Ge9 Si2 Sn1 in P-4m2 by EV93 (remark: doubtful) → conduction-band effective mass 0.14 m_e
AgAlGeS4 in P1 by PBEsol (remark: doubtful: the gap is so narrow that the bands may be inverted) → conduction-band effective mass 1.50 m_e
C8H8N2O2 in C2/c by BLYP+D3(BJ) → conduction-band effective mass 2.47 m_e
H7 N1 S1 Si2 in Cc, +1.5% biaxial strain in the (001) plane by r2SCAN+rVV10 → conduction-band effective mass 0.64 m_e
Cd4 S1 Se2 Te1 in P-4m2, -0.5% uniaxial strain along [001] by r²SCAN → conduction-band effective mass 0.10 m_e
Ca1 Ge2 S3 in I4/mmm by WC → conduction-band effective mass 0.15 m_e
Cd8 Mg2 S6 Se3 Te1 in Pm by PBEsol → conduction-band effective mass 0.11 m_e
HgGeTeO6 in P312 by r²SCAN → conduction-band effective mass 0.22 m_e